InKH₂F₄ [I422]
functional: HSE06
lowest optical phonon at the zone centre (negative if imaginary): -53.79 cm⁻¹

CrMgCa₂O₆ [I4/m]
functional: HSE06
lowest optical phonon at the zone centre (negative if imaginary): -86.23 cm⁻¹

RuLiF₆ [P312], +1.2% biaxial strain parallel to (0001)
functional: r²SCAN
lowest optical phonon at the zone centre (negative if imaginary): 126.1 cm⁻¹

PtRuMo₄Nb₂ [Pmmm]
functional: PET-OMat-S (machine-learned potential)
lowest optical phonon at the zone centre (negative if imaginary): 92.30 cm⁻¹

ZnSnPb₂Se₄ [Pm]
functional: GGA-PBEsol
lowest optical phonon at the zone centre (negative if imaginary): 16.13 cm⁻¹

CdPbSb2 [I-42d]
functional: GGA-PBEsol
lowest optical phonon at the zone centre (negative if imaginary): 26.61 cm⁻¹

In₂Ca₂S₅ [P3̄m1], (0001) in-plane biaxial strain of +1.6%, no out-of-plane cell relaxation
functional: r2SCAN+D3(BJ)
lowest optical phonon at the zone centre (negative if imaginary): 30.45 cm⁻¹

Y₃MgN [Pm3̄m], +1.5% biaxial strain parallel to (001)
functional: GGA-PBEsol
lowest optical phonon at the zone centre (negative if imaginary): 118.1 cm⁻¹